Calculations on Ag2HgSiTe4 (I-42m) with r²SCAN+rVV10 yield a formation enthalpy of -0.10 eV per atom.
With r²SCAN+rVV10, we obtain for rhombohedral CaPb3I8 (calcium lead iodide) (R-3m) a formation enthalpy of -1.01 eV per atom.
With r²SCAN+rVV10, we obtain for cubic ordered Cs0.25Rb0.75Cl (Pm-3m) a formation enthalpy of -2.27 eV per atom.
Calculations on Sc3GaC (Pm-3m) with r2SCAN yield a formation enthalpy of -0.79 eV per atom.